At the DFT-PBEsol level, GeSi5 (P3m1) (at 3 GPa) (remark: without LO-TO splitting) shows a top optical phonon of 515 cm⁻¹. According to DFT-PBE, cubic Li3Bi (remark: without LO-TO splitting) has a top optical phonon of 317 cm⁻¹.